Simulation summary

optB86b-vdW on r2SCAN geometries gives Fe impurity in HfN (space group Fm-3m) (rich limits from the elemental reference phases or the onset of spontaneous vacancy formation, neglecting secondary compound phases) (remark: not checked against measurements) an equilibrium activation energy of diffusion as an interstitial, from its most stable site (Hf-rich) of 4.53 eV and an equilibrium activation energy of diffusion as an interstitial, from its most stable site (N-rich) of 5.86 eV.

HSE06 ΔSCF on r2SCAN+rVV10 geometries gives a C atom (in C6H18HfN3; bonded to 3 H and N; 2.4 Å above the adsorbate-free surface's top heavy atom) of the adsorbed product of the step Hf(NMe2)4 → Hf(NMe2)3* + NMe2* on beta-Ga2O3 (010) (clean surface) (surface coverage 0.73 nm⁻²) (remark: not checked against measurements; the surface is metastable, as it has a lower form; the product may have lower forms) a core-level C 1s binding-energy shift (relative to C bonded to 3 H and N in gaseous Hf(NMe2)4, a mean over 8 such atoms) of 0.30 eV.

harmonic transition-state theory on optB88-vdW//rev-vdW-DF2 gives the reaction of adsorbed NH with adsorbed O to give adsorbed OH and adsorbed N on the (110) surface of RuAl terminated by both Al and Ru (remark: the same calculation in rev-vdW-DF2 missed its lab check on barriers) a log10 of the forward rate constant in s⁻¹ (200 °C, per site at unit coverages) of -0.9, a log10 of the forward rate constant in s⁻¹ (300 °C, per site at unit coverages) of 1.6, a log10 of the forward rate constant in s⁻¹ (400 °C, per site at unit coverages) of 3.3 and a log10 of the backward rate constant in s⁻¹ (300 °C, per site at unit coverages) of 5.1.

binary-encounter-Bethe (BEB) theory on G0W0 levels//ωB97X-D3(BJ) gives gaseous SnH(SiH3) (name: hydrido(silyl)tin) (remark: not checked against measurements) a total electron-impact ionization cross section at 70 eV of 10.2 Å², a total electron-impact ionization cross section at 100 eV of 9.12 Å², a total electron-impact ionization cross section at 200 eV of 6.44 Å², a total electron-impact ionization cross section at 500 eV of 3.46 Å² and a total electron-impact ionization cross section at 1000 eV of 2.02 Å².

r2SCAN gives the perfect screw dislocation in InP (space group F-43m) (Burgers vector 1/2⟨110⟩, line along ⟨110⟩, core structure: glide set, reconstructed with a double period, dipole array with cores 20 Å apart) (remark: the same calculation in HSE06 missed its lab check) a highest filled level above the bulk valence band (with a bulk gap of 1.03 eV) of 0.13 eV and a lowest empty level above the bulk valence band (with a bulk gap of 1.03 eV) of 0.93 eV.

HSE06 on r2SCAN+rVV10 geometries predicts that Re_Hf-doped HfS2 (P-3m1) at 11.1% site fraction, 1.7×10²¹ Re/cm³ (bulk layered material, ordered neutral dopants, lattice constants fixed at pristine r2SCAN+rVV10 values, SOC neglected) (remark: not checked against measurements) has a mean energy of the lowest minority-spin Re d level in the conduction band (above the valence band edge) of 2.28 eV, a bottom of the lowest minority-spin Re d level in the conduction band (above the valence band edge) of 2.22 eV, a top of the lowest minority-spin Re d level in the conduction band (above the valence band edge) of 2.38 eV, a filling of the lowest minority-spin Re d level in the conduction band of 0.0 % and a share on Re of the lowest minority-spin Re d level in the conduction band of 54 %.

r2SCAN+rVV10 gives a short-circuited NiAl(001)/Zn0.67Mg0.33O(0001)/NiAl(001) capacitor with a wurtzite film and Al-terminated electrodes (8 cation planes thick, ordered alloy with zigzag chains of the rarer cation, CsCl-type NiAl strained to fit the film, single domain, at the interface that the polarization points away from) (remark: not checked against measurements; an interface reacted) a distance from the film's outermost cations to the electrode's first plane of 2.42 Å, a buckling of the electrode's first plane of 0.05 Å, a Bader charge of the nearer half of the electrode of 7.07 e/nm², a mean Bader charge of the film's outermost O of -1.54 e and a greatest height of the film's O beyond its outermost cations of 0.66 Å.

r2SCAN predicts that an O atom (bonded to 4 In; 2.47 Å from the defect) at interstitial H (charge -1; as H on metal; nearest metals In at 1.7 Å, In at 2.2 Å, In at 2.6 Å, In at 2.8 Å and In at 2.9 Å) in amorphous In2O3 (remark: not checked against measurements; a learned potential made the glass; usually not the lowest form at this charge; without the cell's charged background, about 0.2 eV higher per unit of positive charge; with the core hole its sign may differ) has an initial-state O 1s binding-energy shift (relative to its element's mean in the defect-free film) of -0.19 eV and an initial-state O 1s binding-energy shift (relative to the same atom without the defect) of -0.22 eV.

PBEsol + non-self-consistent spin-orbit coupling on rescaled r2SCAN geometries gives a free-standing 0.33 nm thick (101) film of Pt2Si (space group I4/mmm) (3 atomic layers, both faces Pt-terminated and cut 0.82 Å above the next Si layer, 300 K, current along [1-1-1]) (remark: not checked against measurements) a ballistic conductance per width of 3.42 G₀/nm, a ballistic conductance per cross-sectional area of 0.807 ×10¹⁵ S/m², a ratio to the bulk's ballistic conductance per area of 1.07 and a ratio to the bulk's conductivity (at the same constant relaxation time) of 0.727.

optB86b-vdW gives a bilayer of BiTeI (I-Bi-Te from the bottom) on BiTeI (Te-Bi-I from the bottom) in AbC CbA stacking (sites lettered from the bottom, anions in capitals) (remark: not checked against measurements; sensitive to the choice of valence shells) an energy relative to AbC AcB stacking of 82.30 meV per unit cell and an interlayer spacing between the facing atomic planes of 3.978 Å.

HSE06 (relaxed in HSE06) + transition-state theory with r2SCAN prefactors gives H_i in a-In-Ga-Sn-O (In:Ga:Sn = 4:1:1) (averaged across samples) (remark: a learned potential made the glass; the activation energy is too high, to judge by measurements on In-Ga-Zn oxides) a log10 of the defect's diffusivity in cm²/s (charge +1, at 100 °C) of -19.5, a log10 of the defect's diffusivity in cm²/s (charge +1, at 200 °C) of -15.7, a log10 of the defect's diffusivity in cm²/s (charge +1, at 300 °C) of -13.1 and a log10 of the defect's diffusivity in cm²/s (charge +1, at 400 °C) of -11.4.

HSE06 gives interstitial O in amorphous In-Ga-Zn oxide (In:Ga:Zn = 2:1:1) (at a site where it rests at charge 0 as a peroxide ion, with O bonded to In at 2.12 Å, In at 2.22 Å, and O bonded to Zn at 2.01 Å, In at 2.16 Å) (remark: a learned potential made the glass; not checked against measurements, and a related check on crystals missed; a single hole may be bound too weakly; one site in one model) an effective correlation energy U of -0.82 eV.

DD-PBE0 on r2SCAN geometries gives an extra Co atom in amorphous GeSe (charge 0, mean over cells) (remark: not checked against measurements; a learned potential made the glass; an electronic state is unsure; a lower path may be missing; charge or spin leaves the guest in some cells) a barrier to migrate 10 Å from its lowest site of 1.27 eV.

r2SCAN + T-matrix predicts that Na on Al's site in alpha-Al2O3 (space group R-3c) (charge -2) (remark: not checked against measurements; the defect's scattering is probably a little low; a charged defect's resonance can depend on the cell's size) has a lowest resonant phonon-scattering frequency (sharp or broad, from the scattering phase shifts) of 7.7 THz.

DD-PBE0 on HSE06 geometries gives the point defect Mn_Ti in tetragonal SrTiO3 (space group I4/mcm) (charge 0, spin 3/2, about C1 symmetry, nucleus: O with 1 Mn at 1.88 Å, 1 Ti at 2.04 Å and 3 Sr at 2.65 to 2.78 Å, 1.88 Å from the atom with the most spin) (remark: some of the distortion may be the host's own; its structure isn't quite that of the measured centre) an isotropic ¹⁷O hyperfine coupling a of -0.03 MHz, an axial ¹⁷O hyperfine coupling b (A∥ = a + 2b) of 3.71 MHz, a quadrupole coupling eQVzz/h of ¹⁷O of -4.83 MHz and a net spin on the atom (in its Voronoi cell) of 0.032 electrons.

r2SCAN ΔSCF on r2SCAN+rVV10 geometries predicts that a C atom (bonded to H and 2 O, and to O of the surface) of intact adsorbed HCOOH on (111)-oriented bixbyite Y2O3 with a bare surface (surface coverage 0.52 nm⁻²) (remark: its lab check passed, but had no case like this; at best metastable, as a reacted form is lower) has a core-level C 1s binding energy (from the vacuum level of the adsorbate-free surface, calibrated to one measured line) of 293.44 eV.

DD-r2SCAN gives interstitial W in monoclinic HfO2 (space group P21/c) (net spin 0 μB at charge +6 and 1 μB at charge +5) (remark: an unsure charge correction; such values missed their lab check) a relaxation energy (charge +6, from the geometry of charge +5) of 0.96 eV, a Huang Rhys factor (charge +6, from the geometry of charge +5) of 24, an effective phonon energy (charge +6, along the +6/+5 configuration coordinate) of 33 meV, a relaxation energy (charge +5, from the geometry of charge +6) of 1.00 eV, a Huang Rhys factor (charge +5, from the geometry of charge +6) of 25 and an effective phonon energy (charge +5, along the +6/+5 configuration coordinate) of 34 meV.

TASK on r2SCAN geometries predicts that Zn2SnO4 (P4122) with 12.5% W substitution for Sn (1.5×10²¹ cm⁻³) (periodically repeated neutral dopants, lattice constants fixed at the undoped r2SCAN values, no SOC) (remark: not checked against measurements) has a share of the conduction band edge on W of 4.3 % and a spin splitting of the conduction band edge (minority minus majority) of 0.028 eV.

HSE06-D3(BJ)//r2SCAN+rVV10 gives the etch reaction SrF2(s) + HBr(g) → SrFBr(g) + HF(g) of SrF2 bulk (space group Fm-3m) (remark: only r2SCAN+rVV10 has a lab check's verdict) an overall reaction energy per atom removed of 4.05 eV.

r2SCAN with HSE06 band edges predicts that the point defect W_Al in ordered In0.25Al0.75P (space group P-43m) (alloy with an ordered atomic arrangement) (remark: spin-orbit coupling matters here, and is left out; less sure for a partly filled d or f shell; the host's gap may be too narrow) has a transition level above valence band (+2/+1) of 0.33 eV, a transition level below conduction band (+2/+1) of 2.08 eV, a transition level above valence band (+1/0) of 1.57 eV, a transition level below conduction band (+1/0) of 0.83 eV, a transition level above valence band (0/-1) of 2.13 eV and a transition level below conduction band (0/-1) of 0.27 eV.

rev-vdW-DF2 gives an ordered monolayer of the silanetriol C7H10O3Si (O-H* + R-Si(OH)3 → O-Si(OH)2R* + H2O, R = benzyl) on 4H-polytype SiC(0001) with every topmost Si atom bearing one OH (4.07 molecules/nm², 2 per cell) (remark: this kind of calculation missed its lab check; on the hexagonally stacked one of this polytype's two terraces; such tilts were far too large; the silanes aren't cross-linked) a mean tilt of the tails from the surface normal of 16 degrees.

r2SCAN predicts that the (Ga_Hf–W_Hf) defect complex in ordered Hf0.5Zr0.5O2 (space group Pc) (polar orthorhombic, layer-by-layer Hf/Zr ordering on (001), defect charge +1) has a Bader charge of O (mean over 2 atoms 2.9 Å from the defect's centre, the higher in value of 2 sorts there) of -1.25 e, a Bader charge of O (mean over 2 atoms 3.3 Å from the defect's centre) of -1.30 e, a Bader charge of O (one atom 3.4 Å from the defect's centre) of -1.31 e, a Bader charge of O (one atom 3.6 Å from the defect's centre) of -1.16 e, a Bader charge of O (one atom 3.8 Å from the defect's centre) of -1.31 e and a Bader charge of Zr (one atom 4.5 Å from the defect's centre) of 2.68 e.

r2SCAN gives an O atom (bonded to 2 In and 2 Zn; 3.87 Å from the defect) at an O vacancy holding two H (charge +2; as one H on metal and a hydroxyl; the missing O was bonded to 2 In and 2 Zn; nearest metals Zn at 1.9 Å, In at 2.2 Å, In at 2.5 Å, Zn at 2.6 Å and Ga at 3.3 Å) in non-crystalline In–Ga–Zn oxide with [In]:[Ga]:[Zn] = 1:1:2 (remark: such values missed their lab check; a learned potential made the glass) a quadrupole coupling C_Q of ¹⁷O of -2.20 MHz and a field-gradient asymmetry η of 0.39.

r2SCAN predicts that an O atom (neighbours Zn at 1.99 Å (which has 5 O), Zn at 2.01 Å (4 O), Zn at 2.07 Å (4 O), In at 2.09 Å (6 O); 2.42 Å from the defect) at interstitial H (charge -1; as H on metal; nearest metals Zn at 1.6 Å, In at 1.9 Å, Zn at 2.7 Å, Zn at 3.0 Å and Zn at 3.1 Å) in amorphous In-Zn oxide (In:Zn = 1:3) (remark: not checked against measurements; a learned potential made the glass; usually not the lowest form at this charge; without the cell's charged background, about 0.2 eV higher per unit of positive charge; with the core hole its sign may differ) has an initial-state O 1s binding-energy shift (relative to its element's mean in the defect-free film) of -0.76 eV and an initial-state O 1s binding-energy shift (relative to the same atom without the defect) of -0.87 eV.

PBEsol gives Si diffusion along the Σ3(111)[1-10] symmetric tilt GB in fcc Cu (remark: the same calculation in r2SCAN missed its lab check) a migration barrier of the pair of substitutional Si and a vacancy on Cu sites (along [1-10]) of 0.74 eV and a migration barrier of the pair of substitutional Si and a vacancy on Cu sites (along [11-2]) of 0.74 eV.

HSE06 predicts that N substituting for O near the a-HfO2/a-InGa3Zn2O8 interface (a-HfO2 side, 5.5 Å from interface 1, site with 4 Hf nearest neighbors) (remark: one site in one model; includes a wider rearrangement of the stack; not converged with the cell's size; this method missed its lab check; includes rebonding) has a mass-weighted displacement ΔQ between the charge states (+4/+2) of 14.1 amu^½ Å.

r2SCAN predicts that the recoil ejection of GeCl from the surface of (100) germanium substrate, originally bare with buckled dimers in a p(2×2) pattern, that has taken up 3.1 × 10¹⁴ Cl atoms cm⁻² (GeCl recoiling as a unit along the outward normal, bound to the surface by 3 Ge–Ge bonds, its Ge initially 2.03 Å below the uppermost atom, 1.28 nm² supercell at 0 K) has a mean length of its Ge-Ge bonds to the surface (before the kick) of 2.48 Å, a Ge-Cl bond length within the group (before the kick) of 2.17 Å and a total Bader charge of the group (before the kick) of -0.05 e.

harmonic transition-state theory on optB88-vdW//rev-vdW-DF2 predicts that the elementary step SiH4* → SiH3* + H* on the Rh(111) surface precovered by 2.5 Me-amd nm⁻² (1.57 nm² cell, Me-amd: N,N'-dimethylacetamidinate) (remark: the same calculation in rev-vdW-DF2 missed its lab check on clean surfaces' barriers; the path may rise further; only an estimate, as no saddle converged) has a log10 of the reaction probability per collision from the gas (300 °C, if the layer doesn't block it) of -1.1.

r2SCAN predicts that a Ga atom (bonded to 5 O; 2.49 Å from the defect) at an O vacancy with one H 2.8 Å away (charge -1; as H on metal; the missing O was bonded to 2 In, 1 Ga and 1 Zn; the metals nearest to the vacant site are In at 1.5 Å, In at 2.1 Å, Zn at 2.2 Å, Ga at 2.2 Å and Ga at 3.4 Å) in non-crystalline In–Ga–Zn oxide with [In]:[Ga]:[Zn] = 3:1:2 (remark: such values missed their lab check; a learned potential made the glass; metals trap two of the electrons, and in HSE06 such forms are almost never as stable as charge +1) has a quadrupole coupling C_Q of ⁷¹Ga of -23.6 MHz and a field-gradient asymmetry η of 0.40.

rev-vdW-DF2 predicts that the band of the umbrella of CH3 bonded to Pt (the higher in wavenumber of 2 such; one mode per cell) at the reacting site after the step Pt(MeCp)Me3 → C9H15Pt* + H* (Pt(MeCp)Me3 dissociates at a C-H bond of the ring's methyl) on bare Ir(111) surface (cell area 1.0 nm²) (remark: not checked against measurements; the product may have lower forms) has an infrared intensity (per cell, field normal to the surface) of 40 km/mol.

PW6B95-D3(BJ)//ωB97X-D3(BJ) gives the product complex of the gas-phase silylation TaCp(CO)4 + SiH4 → Ta(SiH3)(CO)4 + CpH (singlet spin state) (remark: not checked against measurements) an enthalpy at 298 K relative to the separated reactants of 101.1 kJ/mol.

HSE06 gives Sn on Se's site in rock-salt PbSe (space group Fm-3m) (remark: a further charge may be stable; a lower state may be missing; this method missed its lab check) a lowest stable charge of -2 e.